Calculated properties

| Formula | Symmetry | Functional | Remark | Enthalpy of mixing ΔH_mix from the C2/m end members BiSbTe3 and BiInTe3 [meV atom⁻¹] |
|---|---|---|---|---|
| monoclinic Bi2InSbTe6 | Cm | r2SCAN+D3(BJ) | doubtful: it includes the strain energy of another functional's geometry | -3.294 |